Computed values

At the LAK on r2SCAN geometries level, a Ga atom (bonded to 4 O; 3.56 Å from the defect) at interstitial H (charge +1; as a hydroxyl; nearest metals Ga at 2.3 Å, Zn at 2.5 Å, Zn at 2.6 Å, Ga at 2.6 Å and Zn at 2.8 Å) in a-InGaZnO4 cooled at a rate of 270 × 10¹² K/s (remark: such values missed their lab check; a learned potential made the glass; includes a lasting rearrangement of the glass) shows a C_Q(⁷¹Ga) of 19.4 MHz.